DFT results

With HSE, we obtain for W replacing Ga near the interface of an amorphous Al2O3 layer on amorphous InGa3Zn2O8 (d_int = 0.6 Å (in a-InGa3Zn2O8, from interface #1)) (remark: one site in one model; one charge is only metastable; includes a wider rearrangement of the stack; an unsure charge correction) a trap energy ET − EV for the +3/+2 transition, with respect to the a-InGa3Zn2O8 valence band of 5.21 eV and a trap energy ET − EV for the +3/+1 transition, with respect to the a-InGa3Zn2O8 valence band of 4.20 eV.